Cd2SnS2Se [#156], Cl at the Se position, 1-in-4 replacement / r²SCAN (remark: doubtful) / ΔE_sub: -0.20 eV
D0c Pt3Al, Ta at the Pt position (site 1 of 2), 1-in-24 replacement / GGA-PBEsol / ΔE_sub: -0.42 eV
orthorhombic Cu2GeSe3, Sn at the Se position (next to 2 Cu and 2 Ge), 1-in-15 replacement / PET-OMAD-S (machine-learned potential) / ΔE_sub: 0.79 eV
La9AlSn2 [#123], Bi at the Sn position, 1-in-4 replacement / r²SCAN / ΔE_sub: -0.19 eV
Bi2STeI2, Br at the I position (site 2 of 2) in a sheet, 1-in-12 replacement / SCAN (remark: doubtful: it includes the strain energy of another functional's geometry) / ΔE_sub: -0.34 eV
Fe4Al3Ge [P4/mmm], Ga substituting for Al (site 2 of 2), 1 in 12 / HSE (remark: doubtful: the cell isn't fully relaxed) / ΔE_sub: -0.38 eV
wurtzstannite Cu2ZnGeS4, Te at the S position (site 2 of 3), 1-in-16 replacement / r2SCAN+D3(BJ) / ΔE_sub: 1.39 eV
Ti5Al2C2N [#166], Hf at the Ti position (next to 3 C), 1-in-20 replacement / HSE / ΔE_sub: 0.49 eV